Computed values

Within rev-vdW-DF2//r²SCAN+rVV10, the reaction Hf* + 4 F* + N2H4(g) → Hf vacancy + HfF4(N2H4)(g) at a top Hf atom (originally bonded to 6 F; already out on the surface, 6.3 Å from its lattice site) on F-covered monoclinic HfO2(-111), 18.3 F atoms/nm² (in a rebuilt form of the surface, 1.31 nm² cell) (remark: not checked against measurements; the surface has many rebuilt forms, and lower ones may exist; the surface is metastable, as it has a lower form) is found to have a net reaction energy per atom removed of 1.02 eV.
Within DFT (r2SCAN), W at the Si site of the Σ9 (221) symmetric tilt grain boundary about [1-10] in fluorite CoSi2 (2.36 solute atoms per nm²) (remark: the solute changed the boundary's structure) is found to have a closest W-Si approach of 2.54 Å, a closest W-Co approach of 2.58 Å, a net atomic charge of the W solute from Bader analysis of 0.51 e and a normal expansion relative to the clean grain boundary of -0.13 Å.
An O atom (bonded to C, and to Hf of the surface) of intact adsorbed HCHO on hydroxylated monoclinic HfO2(-111) surface (2.3 terminal OH/nm², 2.3 bridging OH/nm²) (coverage 0.76 per nm²) was studied in HSE06 ΔSCF on r²SCAN+rVV10 geometries (remark: not checked against measurements; a bond of the surface opens), where its O 1s binding energy shift relative to O bonded to C in gas-phase HCHO equals -3.65 eV.
crystalline InAlP2 (P-4m2) with 3.4×10²⁰ cm⁻³ of Mg impurities at 3.12% In-site occupancy (ordered alloy, periodic array of neutral dopants, at the undoped r2SCAN lattice, no spin-orbit coupling) was studied in DFT (r2SCAN) (remark: the same calculation in HSE06 missed its lab check), where its computed E_g(charged) − E_g(neutral) for the undoped host with as many holes in jellium equals 0.014 eV, its optical effective mass of the undoped host with the same number of holes in a jellium background equals 0.590 m_0 and its unscreened plasma energy of the pristine host with as many holes and a uniform compensating background charge equals 0.892 eV.
a (001)-oriented polar orthorhombic Hf0.5Zr0.5O2 film (space group Pca2_1) between two short-circuited RuAl(110) electrodes (8 cation planes thick, ordered alloy, CsCl-type RuAl strained to fit the film, abrupt single-domain model, polarization counted from cubic fluorite, with 1/2 O added for each outermost cation at its top interface, polarized away from the top interface) was studied in TASK on r²SCAN+rVV10 geometries (remark: not checked against measurements), where its shift in the top-electrode electron injection barrier, referenced to the stoichiometric interface equals 0.04 eV.
One He atom in amorphous-phase GeSe2 (at one cell's lowest site, centred 3.69 Å from the nearest atom of the undisturbed glass, closest contact He to Se 3.70 Å, at rest) was studied in r²SCAN+rVV10 (remark: a learned potential made the glass), where its harmonic wavenumber ν̃ of the highest-frequency guest mode in a rigid glass matrix equals 80 cm⁻¹ and its 2nd highest harmonic frequency of the guest (host atoms fixed) equals 70 cm⁻¹.
An As–vacancy defect pair (As_N–V_N) in WC-type TaN (in the lowest form on its migration path) was studied in RPBE (remark: a rival form or path lies close; a doubtful electronic state; not checked against measurements), where its lowest principal elastic dipole moment (positive sign: defect expands the lattice) equals 28.6 eV, its intermediate principal elastic dipole component (sign convention: positive = expansive) equals 28.6 eV and its highest principal component of the elastic dipole tensor, P_max (positive for expansion of the host) equals 29.9 eV.
amorphous indium silicon zinc oxide (In:Si:Zn = 3:1:2 in atomic ratio) with interstitial hydrogen (mean over samples) was studied in r²SCAN + transition-state theory (remark: a learned potential made the glass; the activation energy is too high, to judge by measurements on In-Ga-Zn oxides), where its log10 of the defect diffusion coefficient in cm²/s at 100 °C, with the Fermi level at the CBM and trapping at charge -1 equals -17.4, its log10 of the defect diffusion coefficient in cm²/s at 200 °C, with the Fermi level at the CBM and trapping at charge -1 equals -14.1, its log10 of the defect diffusion coefficient in cm²/s at 300 °C, with the Fermi level at the CBM and trapping at charge -1 equals -11.9 and its log10 of the defect diffusion coefficient in cm²/s at 400 °C, with the Fermi level at the CBM and trapping at charge -1 equals -10.4.
An O atom (neighbours In at 2.05 Å (which has 5 O), In at 2.11 Å (6 O), In at 2.12 Å (5 O)) in amorphous In-Ga oxide (In:Ga = 3:1) (defect-free, quenched sample 8, 1 eV broadening, energy scale calibrated to ZnO's measured peak) was studied in r²SCAN with a full core hole (remark: not checked against measurements; a learned potential made the glass), where its O K-edge XANES peak height (absolute cross section, peak 1 of 5) equals 1.13 Mb, its O K-edge absorption cross section at the 2nd of 5 peaks equals 0.88 Mb, its oxygen K-edge X-ray absorption cross section at peak 3 of 5 equals 0.53 Mb, its σ_peak (O K-edge, peak 4 of 5) equals 0.48 Mb and its σ_peak (O K-edge, peak 5 of 5) equals 0.50 Mb.
A freestanding (111) thin film (t = 0.8 nm) of cubic Ni [No. 225] (4 atomic layers) was studied in DFT (PBEsol), where its Fermi-level DOS per atom equals 1.83 states/(eV atom).
aqueous [Mn(H2PO4)(OH)(H2O)4]⁺ (octahedral, quintet, ligand bound by 1 phosphoryl O, protonated at phosphoryl O ×2; ligand, in any protonation state: phosphate) was studied in ωB97M-V/SMD//B3LYP-D4 with no outer waters, where its IAO partial charge of Mn equals 1.70 e, its intrinsic atomic orbital (IAO) charge of the H2PO4 ligand equals -0.69 e, its mean IAO partial charge on the H₂O ligands equals 0.12 e, its OH ligand charge (IAO) equals -0.48 e, its maximum hydrogen IAO charge equals 0.445 e and its spin population ρ_s(Mn) equals 3.85.
Within harmonic transition-state theory on RPBE//rev-vdW-DF2, the loss of one H atom from adsorbed CH3OH to the Mo(110) surface, leaving CH2OH* and H*, at an oxygen precoverage of 10.7 atoms per nm² (1.12 nm² cell) (remark: the layer has a lower arrangement that the search missed; any barrier to entering the layer is left out) is found to have a log10 of the unblocked reaction probability per gas-surface encounter at 300 °C (no blocking by the layer) of -13.6.